Simulation summary

anatase TiO2(001) without adsorbates, etch step CH2F2(g) → CH2 (on 2 O) + 2 F (each on 1 Ti), with the surface's Ti-O and Ti-O parted (CH2F2 breaking its C-F bond), 1.28 nm² surface cell
functional: r²SCAN+rVV10
remark: the surface is metastable, as it has a lower form
Bader charge of the reacting Ti atom at the transition state: 2.31 e
Bader charge of the reacting O atom at the transition state: -0.95 e
Bader charge of the reacting C atom at the transition state: 0.89 e
Bader charge of the reacting F atom at the transition state: -0.63 e

bare TiN(100) surface, reaction MeOH → OMe* + H* (dissociative adsorption), 1.16 nm² surface cell
functional: r²SCAN+rVV10
remark: its electronic state is in doubt
Bader charge of the reacting Ti atom at the transition state: 1.84 e
Bader charge of the reacting N atom at the transition state: -1.78 e
Bader charge of the reacting O atom at the transition state: -1.20 e
Bader charge of the reacting H atom at the transition state: 0.52 e